The reaction [C4H4N]* + HfCl4 → Cl* + [C4H4N]HfCl3 at a full inhibitor layer of pyrrole (bound by pyrrole + OH* → C4H4N* + H2O; 3.3 per nm²) on amorphous HfO2 with 6.7×10¹⁴ OH/cm² (1.19 nm² cell) was studied in ωB97M-V//r2SCAN+rVV10 (remark: not checked against measurements; from a constrained structure, not a true saddle; one patch of a glass that a learned potential made; the products lie above the transition state), where its ΔE_TS (vs. separated reactants) equals -0.65 eV. rutile palladium(IV) oxide was studied in optB88-vdW//rev-vdW-DF2 (remark: not checked against measurements; counts from a falsely ferromagnetic state of an element; has imaginary modes; open d shells are described poorly without a U), where its enthalpy of formation at 298 K from solid Pd and O2 gas at 1 bar (harmonic approximation) equals -0.478 eV atom⁻¹. Tetrakis(dimethylamido)zirconium adsorbed on bare Ru(0001) (1.01 nm² cell, gas at 10 Pa) was studied in transition-state theory on optB88-vdW//r2SCAN+rVV10 (remark: not checked against measurements; crowded by its periodic images), where its base-10 logarithm of the equilibrium fractional coverage of the intact adsorbate at 250 °C, without reactions equals 0.0. Within PBE0-D3(BJ)/SMD//B3LYP-D4 with 12 explicit outer waters, the aqueous equilibrium [WO2(H3SiO4)(OH)(H2O)2] + H4SiO4 ⇌ [WO2(H3SiO4)2(H2O)2] + H2O (ligand, in any protonation state: silicate) (remark: not checked against measurements, and ωB97M-V/SMD's mean absolute error on binding constants is 1.8 log units) is found to have a logarithm of the equilibrium constant (log_10 K) at 25 °C of -0.1. Within r2SCAN meta-GGA, an H atom (neighbours Zn at 1.67 Å (which has 3 O), Zn at 1.78 Å (4 O); nearest O at 2.46 and 2.71 Å) at interstitial H (charge 0; as H on metal; nearest metals Zn at 1.7 Å, Zn at 1.8 Å, Zn at 3.1 Å, Zn at 3.3 Å and Ga at 3.3 Å) in amorphous gallium zinc oxide with an atomic Ga:Zn ratio of 1:5 (remark: a learned potential made the glass; the structure isn't a minimum in HSE06; this form is never the stable one in HSE06) is found to have a ¹H isotropic hyperfine coupling constant of 287 MHz, a principal value of A(¹H) with the smallest magnitude of 286 MHz, an A_mid(¹H) (hyperfine principal value of intermediate magnitude) of 286 MHz and a ¹H A-tensor principal value (largest by absolute value) of 288 MHz. polar orthorhombic (Pca21) HfO2 with Ca on 3.12% of the cation sites and compensating vacancies on 1.56% of the O sites ((001) film at +2% biaxial strain, one quasi-random Hf31CaO63 cell, single domain, axis 1 the long one and 3 along the polarization as counted from fluorite) was studied in r2SCAN meta-GGA (remark: not checked against measurements), where its C44 equals 84 GPa, its C55 equals 57 GPa and its C66 equals 99 GPa. Within PBEsol on r2SCAN geometries, an extra Mo atom in phosphosilicate glass with one P to eight Si (charge +3, Fermi level at mid-gap, mean over cells' lowest sites) (remark: not checked against measurements; the glass is a bond-switching model) is found to have an E_sol (ref. bulk Mo) of 7.21 eV and a solution energy relative to an isolated Mo atom of 0.09 eV. Within ωB97X-D3(BJ), an intermediate in the gas-phase ligand-exchange reaction WF6 + TiCl4 → WClF5 + TiCl3F (singlet, with both the old and the new bonds) is found to have a S − ΣS(free reactants) at 298 K, 1 bar of -146.2 J/(mol K) and a Hirshfeld charge of the first reactant fragment of -0.04 e. W(CO)6 adsorbed on hydroxylated monoclinic ZrO2(-111), with 4.5 bridging OH per nm² (coverage 0.75 per nm², intact) was studied in r2SCAN+rVV10, where its total Bader charge summed over the adsorbate atoms, net of nuclear charge equals -0.03 e and its adsorption-induced vacuum level shift equals -0.22 eV. cyclo[CH(SiH)CHCHCHCH] adsorbed on Ni/Si-terminated NiSi(010) (axes b < a < c) was studied in r2SCAN+rVV10//rev-vdW-DF2 (remark: the same calculation in rev-vdW-DF2 missed its lab check), where its formation energy relative to SiH4(g), CH4(g) and H2(g) equals 3.94 eV. Within RPBE-D3//r2SCAN+rVV10, C2H2 adsorbed on hydroxylated α-Al2O3(0001) with 15.3 × 10¹⁴ bridging OH per cm² (coverage 0.73 per nm², intact) (remark: not checked against measurements) is found to have an E_slab+ads − E_slab − E_ads,free of -0.37 eV. the gas-phase insertion Co(tmeda)Cl2 + SiCl2 → Co(SiCl3)(tmeda)Cl (tmeda: tetramethylethylenediamine) was studied in ωB97X-D3(BJ), where its net atomic charge of Co in the product from Hirshfeld population analysis equals 0.19 e and its net atomic charge of Si in the product from Hirshfeld population analysis equals 0.16 e.